[DD-r2SCAN] cubic BAs [F-43m], Ni on B's site, net spin 2 μB at charge -1 and 1 μB at charge -2 (remark: such values missed their lab check): emission width at 0 K (hole capture at charge -2) = 0.14 eV
[LAK on r2SCAN geometries] amorphous oxide with a metal composition of In:Ga:Zn = 3:1:2, O atom (bonded to 2 In, 1 Ga and 1 Zn; to 1 In, 1 Ga and 1 Zn without the defect; 3.19 Å from the defect) at interstitial H (charge +1; as a hydroxyl; nearest metals Ga at 2.3 Å, In at 2.7 Å, In at 2.7 Å, In at 2.9 Å and In at 2.9 Å) (remark: such values missed their lab check; a learned potential made the glass; includes a lasting rearrangement of the glass): quadrupole coupling C_Q of ¹⁷O = 4.24 MHz